Simulation summary

Calculations on a parallel bilayer of CdCl2 on GaSe midway between AbbA BcA and AbbA CaB stacking (sites lettered from the bottom, anions in capitals, strained to a common lattice) with DFT-LDA (remark: not checked against measurements) yield an energy relative to AbbA BcA stacking of 11.88 meV per unit cell, an interlayer spacing between the facing atomic planes of 3.135 Å and an electrostatic potential step (vacuum above minus below) of 53.3 mV.
Calculations on a bilayer of PtSSe (S-Pt-Se from the bottom) on GaS midway between AbbA BcA and AbbA CaB stacking (sites lettered from the bottom, anions in capitals, strained to a common lattice) with HSE06-D3(BJ) on r2SCAN+rVV10 geometries (remark: not checked against measurements; sensitive to the layer spacing, which this method didn't relax) yield an energy relative to AbbA BcA stacking of 31.04 meV per unit cell.